Simulation summary

We ran LAK on r2SCAN geometries on an O atom (bonded to 3 Ga; 2.56 Å from the defect) at an O vacancy (charge 0; the missing O was bonded to 3 Ga; nearest metals Ga at 1.7 Å, Ga at 1.7 Å, Ga at 2.1 Å, Ga at 3.1 Å and Ga at 3.2 Å) in Ga2O3 (amorphous) (remark: such values missed their lab check; a learned potential made the glass) and found that its ¹⁷O quadrupolar coupling constant C_Q is 5.01 MHz.